Calculated properties

gaseous HfCp2F⁺, cation of: bis(cyclopentadienyl)fluorohafnium
functional: ωB97M-V//ωB97X-D3(BJ)
spin degeneracy of the electronic ground state: 1

reaction [Sn(OH)(H₂O)₃]⁺ ⇌ [Sn(OH)₂(H₂O)] + H₂O + H⁺ in aqueous solution
functional: DLPNO-CCSD(T)/CBS//B3LYP-D4 plus ωB97M-V/SMD solvation with no outer waters and a literature proton hydration energy
remark: the same calculation in ωB97M-V/SMD missed its lab check; the method's mean absolute error on like measurements is 4.4 log units
acid ionization constant (pK_a) at 25 °C: 1.9

surface step NH₃* + O* → NH₂* + OH* on an Ru(0001) slab carrying 11.8 preadsorbed O atoms per nm², slab area 1.02 × 10⁻¹⁴ cm² per cell
functional: r2SCAN+rVV10//rev-vdW-DF2
remark: not checked against measurements
reaction energy relative to isolated adsorbed species, without coadsorbate interactions: 0.93 eV

silanol-terminated SiO₂ (α-cristobalite, (101) face) with 4.9 single ≡Si–OH sites per nm², Ta atom (in Cl3HTa; bonded to H and 3 Cl, and to 2 O of the surface) of the adsorbed product of the step O-TaCl4* + SiH4 → O-TaHCl3* + SiH3Cl (earlier: TaCl5 binds at O-H and loses Cl as HCl), surface coverage 0.61 nm⁻²
functional: HSE06 ΔSCF on r2SCAN+rVV10 geometries
remark: its lab check passed, but had no case like this; its calibration, in a metal, may not carry over; the product may have lower forms; less sure for a transition metal in a compound
Ta 4f7/2 XPS peak position on a binding-energy scale zeroed at the adsorbate-free surface's vacuum level and calibrated with one measured line: 32.63 eV

gaseous YCl3(C2H4), name: trichloro(ethylene)yttrium
functional: PBE0-D3(BJ)//ωB97X-D3(BJ)
remark: not checked against measurements
IP_vert: 10.55 eV
electron affinity (vertical): 1.03 eV
EA_ad: 1.94 eV
vertical detachment energy of the anion: 2.82 eV

wurtzite GaN with Zn on 12.5% of the cation sites and Si on 12.5% of the cation sites, stress-free, one quasi-random Ga36Zn6Si6N48 cell
functional: r2SCAN+rVV10
volume per cation site: 22.18 Å^3
c/a ratio: 1.630
mean u parameter: 0.3766

zincblende Al₀.₈₃Sc₀.₁₇N with 8.33% Y cation substitution, cell and ions relaxed to zero stress, single Al₃₆Sc₈Y₄N₄₈ SQS cell
functional: r2SCAN+rVV10
effective coordination number around N: 3.8
mean interatomic distance from N to its bonded neighbors: 1.938 Å

amorphous phase of In-Ga-Zn-O with 5:1:3 cation stoichiometry, H on metal at an O vacancy holding one H (charge +1)
functional: r2SCAN
remark: such values missed their lab check, which had only other elements; a learned potential made the glass; some sites aren't minima in HSE06; some sites include a lasting rearrangement of the glass
mean abs(C_Q) for ²H over 12 sites: 0.053 MHz
minimum magnitude of the ²H quadrupolar coupling constant C_Q over 12 sites: 0.038 MHz
max. absolute ²H QCC (C_Q, 12 sites): 0.066 MHz
site-to-site variation in the absolute ²H quadrupole coupling constant C_Q (1σ, 12 sites): 0.009 MHz

cubic BAs (F-43m), Cl_As defect
functional: r2SCAN
remark: this charge state isn't settled
chlorine Bader net charge at a total defect charge of 0: -0.69 e

electron-induced dipolar dissociation of gaseous GaHF into H⁻ and GaF⁺
functional: CCSD(T)//ωB97X-D3(BJ)
remark: not checked against measurements
thermochemical onset at 0 K: 10.71 eV

amorphous phase of In-Ga-Zn-O with 2:2:1 cation stoichiometry, Ga atom (bonded to 4 O; 3.35 Å from the defect) at interstitial H (charge -1; as H on metal; nearest metals In at 1.7 Å, Ga at 2.5 Å, Ga at 2.6 Å, Zn at 3.2 Å and Ga at 3.3 Å)
functional: LAK on r2SCAN geometries
remark: such values missed their lab check; a learned potential made the glass; usually not the lowest form at this charge; includes a lasting rearrangement of the glass
C_Q (e²qQ/h) of ⁷¹Ga: -14.5 MHz

reaction CH₃CH₂CH₂CH* → CH₃CH₂CH₂C* + H* on Ru/Si-terminated CsCl-type RuSi(110)
functional: rev-vdW-DF2
carbon-hydrogen distance in the activated complex (bond being broken): 1.57 Å
ν_imag of the transition state (magnitude, slab frozen): 692 1/cm
net Bader charge of the adsorbate at the transition state: -0.95 e
zero-point energy correction to the forward activation energy: -0.10 eV